Simulation summary

Compound  Space group  Case  lab value  Method  Remark  Result
trirutile-type Ta2MgO6 (001) surface  -  18.4 Å film  -  RPBE  doubtful: it includes the strain energy of another functional's geometry  E_surf 1.67 J/m2
Pb3Mg3S5Se  P3m1, #156  Bi_{Pb} defect (site 3 of 3), 1 in 12  -  vdW-DF2  doubtful: it includes the strain energy of another functional's geometry  substitution energy 1.56 eV
ordered In0.5Ga0.5Sb  Cm, #8  Te_{Sb} defect (next to 1 Ga and 3 In), under +2% of biaxial strain in the (11-20) plane ({110} on the underlying cubic axes), 1 in 18  -  r2SCAN  -  mean density of states in a window of roughly ±0.4 eV centred on EF 0.109 states/eV per atom
GeSiN2O (010) surface  Cm, #8  7.5 Å film  -  HSEsol  -  calculated minimum vertical band gap 3.129 eV
Mo (111) surface  -  7.3 Å film  Mo (Im-3m): mean surface energy 1.96 J/m² (at melting point)  CHGNet 0.3.0 (machine-learned potential)  -  E_surf 2.42 J/m2
Ge5SiN8  I-4  In substituting for Ge (site 2 of 2), 1 in 10  -  r2SCAN  -  total spin magnetic moment of the cell 1 Bohr magnetons
ordered Ga0.4Al0.6As (11-20) surface  Cm, #8  8.0 Å film  -  r2SCAN  -  E_vac − E_CBM 4.06 eV
BaSi2 (11-20) surface  P6/mmm, #191  10.3 Å film  -  PW91  -  work function 3.07 eV
rock-salt PbSe (001) surface  -  9.1 Å film  -  RPBE  -  E_vac − E_VBM 4.25 eV
InAlPSb  P3m1  (11-20) surface, 6.4 Å film  -  PBE  -  E_surf 0.33 J/m2
AlGa4N3P2  Cm, #8  Si_{N} defect (next to 3 Al and 1 Ga), 1 in 9  -  PBEsol  -  a-axis length 5.983 Å; cell parameter along the b axis 3.455 Å; lattice parameter c 14.58 Å; mean dopant–neighbour distance over the 4 closest atoms 2.343 Å; ΔV/V (per-atom volumes) 4.069 %
AlAs  I-4m2, #119  Ge_{As} defect, under -1% of biaxial strain in the (001) plane, 1 in 27  -  PBEsol  -  a-axis length 3.974 Å; lattice parameter c 5.772 Å; mean dopant–neighbour distance over the 4 closest atoms 2.447 Å; ΔV/V (per-atom volumes) 0.382 %